compound; space group; system; functional; remark; result
Pt5Zn; P4/mmm; (110) surface, 9.7 Å film; r²SCAN; -; γ_surf 1.97 J m-2
PdSe6I2; P-1; nanosheet, 3 layers; r2SCAN+D3(BJ); doubtful; directional harmonic mean hole mass ⟨1/mh*⟩⁻¹ 1.183 m₀